the reaction Al(N(CH3)2)2(CH3)* → Al(N(CH3)2)(CH3)* + N(CH3)2* on Al-terminated Al3Ti(110)
functional: rev-vdW-DF2
Al-N distance in the transition state (breaking bond): 2.81 Å
magnitude of the transition state's imaginary frequency (rigid slab): 168 cm-1
net Bader charge on the adsorbate in the transition state: -1.22 e
zero-point correction to the forward barrier: -0.04 eV

reaction Al(N(CH3)2)Cl2* → AlCl2* + N(CH3)2* on Al/Rh-terminated RhAl(110)
functional: rev-vdW-DF2
Al-N distance in the transition state (breaking bond): 2.76 Å
magnitude of the transition state's imaginary frequency (rigid slab): 166 cm-1
net Bader charge on the adsorbate in the transition state: -0.16 e
zero-point correction to the forward barrier: -0.05 eV

reaction Al(Me-amd)Cl2* → AlCl2* + Me-amd* on Al-terminated θ-CuAl2(001), Me-amd: N,N'-dimethylacetamidinate
functional: rev-vdW-DF2
Al-N distance in the transition state (breaking bond): 2.93 Å
magnitude of the transition state's imaginary frequency (rigid slab): 63 cm-1
net Bader charge on the adsorbate in the transition state: -1.63 e
zero-point correction to the forward barrier: 0.01 eV

the reaction Al(N(CH3)2)(acac)* → Al(acac)* + N(CH3)2* on Al/Sc-terminated Al3Sc(111), acac: acetylacetonate
functional: rev-vdW-DF2
Al-N distance in the transition state (breaking bond): 2.99 Å
magnitude of the transition state's imaginary frequency (rigid slab): 80 cm-1
net Bader charge on the adsorbate in the transition state: -1.17 e
zero-point correction to the forward barrier: -0.06 eV